compound, space group, system, functional, remark, result
chalcopyrite CuBSe2, I-42d, "neutral Se vacancy, Se-rich", r2SCAN, -, energy of formation with atoms fixed at their unrelaxed positions 4.47 eV; change in net magnetic moment 0.0 μ_B
C5A3 (pentacalcium trialuminate), -, "neutral O vacancy defect, 4a position, fractional coordinates 0, 0.13, 0.67, oxygen-rich environment", r2SCAN, -, energy of formation with atoms fixed at their unrelaxed positions 6.73 eV; change in net magnetic moment 0.0 μ_B
Mn3Al10, P63/mmc, "neutral Mn vacancy, Mn-rich", r2SCAN, -, energy of formation with atoms fixed at their unrelaxed positions 1.70 eV; change in net magnetic moment 2.8 μ_B
Sr3SiO5, P4/ncc, "neutral O vacancy, site 16g at 0.09 0.65 0.41, O-rich", r2SCAN, -, energy of formation with atoms fixed at their unrelaxed positions 6.45 eV; change in net magnetic moment 0.0 μ_B
Ga16Ru7Zr6, #225, "neutral Ga vacancy defect, 32f position, fractional coordinates 0.12, 0.12, 0.12, gallium-rich environment", r2SCAN, ends as Ru on Ga's site beside a vacancy of Ru, energy of formation with atoms fixed at their unrelaxed positions 2.18 eV; change in net magnetic moment 0.0 μ_B
Cr2B, Fddd, "neutral B vacancy, B-rich", r2SCAN, -, energy of formation with atoms fixed at their unrelaxed positions 2.78 eV; change in net magnetic moment 0.3 μ_B
Sb2SnTe4, #166, "neutral Sb vacancy defect, at the Sb-rich extreme", r2SCAN+rVV10, -, energy of formation with atoms fixed at their unrelaxed positions 0.90 eV
chalcopyrite copper gallium sulfide, #122, "neutral Ga vacancy defect, at the Ga-rich extreme", r2SCAN, -, energy of formation with atoms fixed at their unrelaxed positions 3.80 eV